Computed values

When a (010)-oriented surface of wurtzite-derived magnesium germanium nitride (6.6 Å thick) is calculated with PBEsol, the surface formation energy is 1.78 J/m2.
When a (010)-oriented surface of PbCl2-type barium chloride (9.4 Å thick) is calculated with LDA (remark: doubtful: it includes the strain energy of another functional's geometry), the surface formation energy is 0.38 J/m2.
When a (110)-oriented surface of cubic AuCuInLi (F-43m) (4.4 Å thick) is calculated with PET-OMAD-S (machine-learned potential), the surface formation energy is 0.82 J/m2.
When a (11-20)-oriented surface of rhombohedral AsPSnZn (R3m) (4.1 Å thick) is calculated with PBEsol (remark: doubtful: it includes the strain energy of another functional's geometry), the surface formation energy is 0.51 J/m2.
When the (101) surface of HfO2 (P42/nmc) (11.7 Å film) is calculated with rSCAN (remark: doubtful: it includes the strain energy of another functional's geometry), the surface formation energy is 1.32 J/m2.
We ran PBE on the (111) surface of W3Ni (Pm-3m) (4.5 Å film) (remark: doubtful: it includes the strain energy of another functional's geometry) and found that its surface formation energy is 2.75 J/m2.
We ran MACE-MPA-0 (machine-learned potential) on the (010) surface of Pd4Au3Ag2In3 (Imm2) (6.3 Å film) and found that its surface formation energy is 0.95 J/m2.
When the (001) surface of HfGe2 (Cmcm) (9.4 Å film) is calculated with PET-OMAD-S (machine-learned potential), the surface formation energy is 1.37 J/m2.
We ran PBEsol on the (100) surface of NbTiO4 (I-4m2) (7.8 Å film) and found that its surface formation energy is 0.66 J/m2.
We ran MACE-MPA-0 (machine-learned potential) on a (010)-oriented surface of monoclinic SrSO<sub>3</sub> (strontium sulfite) (P2<sub>1</sub>/m) (7.9 Å thick) and found that its surface formation energy is 0.53 J/m2.
We ran LDA on the (11-20) surface of PbSiGe2 (P3m1) (10.6 Å film) (remark: doubtful: it includes the strain energy of another functional's geometry) and found that its surface formation energy is 0.73 J/m2.
When a (100)-oriented surface of orthorhombic Ni<sub>3</sub>Ta (6.3 Å thick) is calculated with SevenNet-l3i5 (machine-learned potential), the surface formation energy is 1.65 J/m2.